Task: estimate the HISS result for hydrogen interstitial (H_i) in amorphous In-Sn oxide with In:Sn = 5:1 (averaged over sites) (remark: a learned potential made the glass; not checked against measurements).
Answer: (+1/-1) transition level below the conduction band minimum (only hydride configurations counted for charge -1) -1.09 eV

Q: What does one-shot HSE06 on r2SCAN+rVV10 orbitals and geometries give for an unsupported slab model of β-Ga₂O₃(100) built from 6 cation layers of the C2/m crystal (indexed on a 12.2 × 3.0 × 5.8 Å cell, 2×1 cell, bare, doped with 1 Sn for Ga and 1 N for O per 35 Å² cell, dopants in the middle layers) (remark: not checked against measurements; the k-mesh can miss a band edge)?
A: The ionisation potential referenced to the higher of the two faces' vacuum levels is 7.84 eV, the ionization energy of the surface with the lower vacuum level is 7.68 eV, the E_vac − E_CBM at the surface with the higher vacuum level is 4.27 eV, the electron affinity of the surface with the lower vacuum level is 4.10 eV and the calculated band-gap energy (counting any surface states) is 3.58 eV.

Q: What does DFT (r2SCAN) give for vacancy-assisted Sn migration in IrSi (space group Pnma, no. 62) (Si sublattice, paired with V_Si, lattice parameters b < a < c)?
A: The Bader charge of Sn in the lowest-energy configuration is 0.91 e, the magnetic moment of the tin atom in the minimum-energy configuration is 0 μB, the defect relaxation volume in the ground state is 3.9 Å^3, the shortest Sn-Ir distance in the lowest-energy state is 2.58 Å and the shortest Sn-Si distance in the lowest-energy state is 2.73 Å.

Task: estimate the HSE06 ΔSCF on r2SCAN+rVV10 geometries result for a C atom (in C2H3O2, which has no bond to the surface; bonded to 2 O and C) of reacted acetic acid (split into C2H3O2 (with no bond to the surface) and H (on N)) on AlN(10-10), with one NH2 on each top Al and one H on each top N (coverage 1.08 per nm²) (remark: not checked against measurements; other products may be lower).
Answer: C 1s XPS chemical shift referenced to the C atom bonded to C and 2 O in the free AcOH molecule -3.23 eV

Task: estimate the DFT (r2SCAN) result for Ge on C's site next to N on C's site in C (space group Fd-3m) (charge +1) (remark: such values missed their lab check; one k-point can split like atoms by about 0.3 eV).
Answer: initial-state chemical shift of the C 1s binding energy with respect to the defect-free host, averaged over 3 atoms located 1.9 Å from the center of the defect 2.25 eV, initial-state chemical shift of the C 1s binding energy with respect to the defect-free host, averaged over 3 atoms located 2.2 Å from the center of the defect -0.07 eV, initial-state chemical shift of the C 1s binding energy with respect to the defect-free host, averaged over 6 atoms located 2.6 Å from the center of the defect 1.07 eV and initial-state chemical shift of the C 1s binding energy with respect to the defect-free host, averaged over 3 atoms located 3.1 Å from the center of the defect 0.86 eV

Task: estimate the hybrid DFT (HSE06) result for the As–Pt complex (As_Si–Pt_Si) in diamond cubic Si (space group Fd3̄m, no. 227) (lowest-energy configuration for each charge state) (remark: the spin is unsure; it may have changed its form).
Answer: (0/-1) charge transition level above the VBM at -1% strain under uniaxial stress along [110], most favorable defect orientation 0.917 eV

Task: estimate the G₀W₀@r2SCAN + r2SCAN+rVV10 relaxation energies result for Pb on the Ge site (Pb_Ge) in cristobalite-like GeSe₂ (space group I4̄2d, no. 122) (remark: spin-orbit coupling matters here, and is left out; not converged with the cell's size; not checked against measurements).
Answer: charge-state transition level (2-/0) referenced to the VBM 1.74 eV

Q: What does r2SCAN+rVV10 give for a single Pd adatom at a close-packed step on the Pt(100) surface (remark: the program warned about an electronic state)?
A: The energy at the lower step edge relative to the terrace is -0.138 eV.

Q: What does transition-state theory on r2SCAN+rVV10 give for the etch step HF(g) → F (on 3 Ni) + H (on 3 Ni) (HF breaking its H-F bond) on Ni(111) at zero adsorbate coverage (A = 0.83 nm² per surface cell) (remark: not checked against measurements)?
A: The log10 r (r in s⁻¹ per free site) from the gas phase at 1 Torr, 25 °C is 1.8, the log10 r (r in s⁻¹ per free site) from the gas phase at 1 Torr, 250 °C is 2.5, the log10 r (r in s⁻¹ per free site) from the gas phase at 1 Torr, 600 °C is 3.0, the log10 of the first-order rate constant in s⁻¹ for reaction of the adsorbed reactant at 25 °C is 6.5, the log10 of the first-order rate constant in s⁻¹ for reaction of the adsorbed reactant at 250 °C is 8.8 and the log10 of the first-order rate constant in s⁻¹ for reaction of the adsorbed reactant at 600 °C is 10.0.

Q: What does DFT (r2SCAN) give for a freestanding 4.03 nm thick membrane with (110) surface orientation, made of OsAl (space group Pm3̄m, no. 221) (19 atomic layers thick, [001] transport at 300 K, states projected onto atom-centered spheres)?
A: The layer-resolved ballistic conductance fraction (layer 1 from the top, mixed Al–Os plane) is 6.5 %, the layer-resolved ballistic conductance fraction (layer 2 from the top, mixed Al–Os plane) is 5.6 %, the layer-resolved ballistic conductance fraction (layer 3 from the top, mixed Al–Os plane) is 4.6 %, the layer-resolved ballistic conductance fraction (layer 4 from the top, mixed Al–Os plane) is 5.0 %, the layer-resolved ballistic conductance fraction (layer 5 from the top, mixed Al–Os plane) is 5.2 % and the layer-resolved ballistic conductance fraction (layer 6 from the top, mixed Al–Os plane) is 5.2 %.

Task: estimate the DFT (r2SCAN) result for Sc on Hf's site next to a vacancy of O in HfZrO4 (space group Pc) (on the O site with 2 Hf + 1 Zr neighbours at a mean 2.11 Å, net spin 1 μB at charge -2 and 0 μB at charge -3, in a metastable form at charge -2) (remark: the pair isn't bound at some charges; this method missed its lab check).
Answer: charge-state transition level (3-/2-) referenced to the VBM 4.37 eV and charge-state transition level (3-/2-) under the CBM 0.10 eV

Q: What does HSE06 on r2SCAN+rVV10 geometries give for carbon-doped t-HfO₂ (P42/nmc), anion-site dopant fraction 1.56%, compensating oxygen-vacancy fraction 1.56% of O sites (fully relaxed Hf₃₂CO₆₂ supercell) (remark: not checked against measurements; the tetragonal cell is distorted, and is tetragonal only on average)?
A: The calculated band-gap energy (counting any defect levels) is 4.42 eV.